{"compound": "Sn3Ge5", "space_group": "Pmm2", "method": "vdW-DF2", "density of states within about 0.4 eV of the Fermi energy [states/eV per atom]": 0.103}
{"compound": "Lu2BiO2", "system": "(101) slab, film thickness ~7 Å, plane indexed on the ordered lattice, Sc replacing the outermost Lu atoms", "method": "PBEsol", "remark": "doubtful", "WF [eV]": 3.14}
{"compound": "CsAgCl3", "space_group": "I4/mmm", "system": "potassium on the cesium site, 1 in every 6 substituted", "method": "vdW-DF2", "density of states within about 0.4 eV of the Fermi energy [states/eV per atom]": 0.280}
{"compound": "V3Fe", "space_group": "Pm-3n", "system": "Mn substituting for Fe, 1 in 8", "method": "WC", "density of states within about 0.4 eV of the Fermi energy [states/eV per atom]": 0.887}
{"compound": "V5S4", "space_group": "I4/m", "system": "(101) surface, 5.9 Å film", "method": "r²SCAN+D3(BJ)-ATM", "density of states within about 0.2 eV of the Fermi energy [states/eV per atom]": 0.603}
{"compound": "Cd4ZnS4Se", "space_group": "R3m", "system": "(11-20) surface plane, 6.1 Å thick film", "method": "HSE06", "E_surf [J m⁻²]": 0.42}
{"compound": "Y5RuIr4", "space_group": "P4/mmm", "system": "(110) surface plane, 7.2 Å thick film", "method": "HSE12s", "calculated electronic band gap [eV]": 0.00}
{"compound": "Ta2Pt", "space_group": "I4/mmm", "method": "EAM (force field)", "remark": "doubtful: it relaxed to a cell whose proportions differ from the given one's by over 8%", "C11 [GPa]": 344.8, "C12 [GPa]": 69.08, "C13 [GPa]": 151.1, "C33 [GPa]": 226.7, "C44 [GPa]": 40.28}
{"compound": "ZrNb2WN4", "space_group": "P3m1", "system": "molybdenum on the niobium site (site 1 of 2), 1 in every 8 substituted", "method": "PBEsol", "density of states within about 0.4 eV of the Fermi energy [states/eV per atom]": 0.320}
{"compound": "RuCo2PtAl4", "space_group": "R-3m", "system": "(11-20) surface, 4.1 Å film", "method": "MACE-MPA-0 (machine-learned potential)", "E_surf [J m⁻²]": 1.84}
{"compound": "La2Ir3RhGe4", "space_group": "P-4m2", "system": "neutral antisite iridium on the germanium sublattice (site 3 of 3), supercell of 30 atoms", "method": "r2SCAN", "density of states within about 0.4 eV of the Fermi energy [states/eV per atom]": 0.507}
{"compound": "α-Ta", "system": "(001) surface plane, 4.9 Å thick film", "method": "r2SCAN", "density of states within about 0.2 eV of the Fermi energy [states/eV per atom]": 0.740}
{"compound": "Ta2Nb", "space_group": "P-3m1", "system": "(10-10) surface plane, 16.1 Å thick film", "method": "WC", "WF [eV]": 4.00}
{"compound": "InAl3P4", "space_group": "Cm", "system": "(010) surface plane, 5.9 Å thick film", "method": "PET-OMat-S (machine-learned potential)", "E_surf [J m⁻²]": 0.75}
{"compound": "Y3ScAg2", "space_group": "P4/mmm", "system": "(101) surface, 6.8 Å film", "method": "mBEEF", "WF [eV]": 3.36}
{"compound": "NiAuSnSb", "space_group": "P3m1", "system": "(11-20) surface plane, 6.2 Å thick film", "method": "HISS+SOC", "density of states within about 0.2 eV of the Fermi energy [states/eV per atom]": 0.442}